Calculated properties

crystal, space group, functional, result
Pd12Cu3Au, "P4/mmm, tetragonal", r2SCAN meta-GGA, shear modulus 50.1 GPa; Young's modulus of elasticity 137 GPa; negative ratio of transverse to axial strain 0.37; mass per unit volume 11.9 g cm⁻³; bulk modulus under hydrostatic loading 179 GPa; universal anisotropy 1.1
Ca2NiRh3Sn4, "P-4m2, tetragonal", r2SCAN meta-GGA, unscreened intraband plasma energy 4.07 eV; minimum Drude plasma frequency over polarization directions 2.95 eV; lowest plasmon energy ħω_pl 12.30 eV; Q_LSP (−ε′/ε″) at 633 nm 0.59; solar absorptance at zero transmittance 35 %; T_vis of a 10 nm film 39 %
Hf7As4, "C2/m, monoclinic", r2SCAN meta-GGA, V/N 19 A^3/atom
Ti2VPd9, "P4/mmm, tetragonal", r2SCAN meta-GGA, number of 3d electrons per titanium atom in filled states 2.6; EF-referenced center of mass of the occupied Ti 3d partial DOS -2.72 eV; number of 3d electrons per vanadium atom in filled states 3.6; EF-referenced center of mass of the occupied V 3d partial DOS -1.84 eV; number of 4d electrons per palladium atom in filled states 9.3; EF-referenced center of mass of the occupied Pd 4d partial DOS -3.30 eV
Ga(NO2)(NO3)4, "C2, monoclinic", r2SCAN+rVV10, N–O nearest-neighbor distance 1.12 Å; Ga–O nearest-neighbor distance 1.90 Å
ThAm2O6, "P-3m1, trigonal", r2SCAN meta-GGA, computed Eg (insulating spin channel) 4.08 eV
ZrCoAl, "P-62m, hexagonal", r2SCAN meta-GGA, average net Bader charge per Zr atom 1.41 e; average net Bader charge per Co atom -2.27 e; average net Bader charge per Al atom 0.87 e
Pt12In3Al, "P4/mmm, tetragonal", r2SCAN meta-GGA, electric field gradient (EFG) Vzz at aluminum nuclei -0.38 ×10²¹ V/m²; Al-site field-gradient asymmetry parameter 0.00; modulus of the aluminum nuclear quadrupole coupling e²Qq/h 1.34 MHz; highest-frequency Al NQR line 0.402 MHz